DFT results

With rVV10, we obtain for WNb2ZrS8 (No. 156) an E_form of -1.14 eV atom⁻¹.

With DFT (PBEsol), we obtain for AlGaCuIr (No. 67) an E_form of -0.53 eV atom⁻¹.

With SCAN+rVV10, we obtain for PbAg2BeTe3Se (No. 1) (remark: doubtful: it includes the strain energy of another functional's geometry) an E_form of -0.17 eV atom⁻¹.

Calculations on CaNaSeCl (No. 160) with DFT-LDA yield an E_form of -1.93 eV atom⁻¹.

With DFT (PBEsol), we obtain for ZnAgSr2 (No. 38) an E_form of -0.23 eV atom⁻¹.

With MACE-MPA-0 (machine-learned potential), we obtain for VNbTa4N6 (No. 174) an E_form of -0.96 eV atom⁻¹.

With DFT (PBEsol), we obtain for Al3GaN2PAs (Cm) an E_form of -0.55 eV atom⁻¹.

With SOGGA11, we obtain for Ga2AsSb (No. 166) an E_form of -0.10 eV atom⁻¹.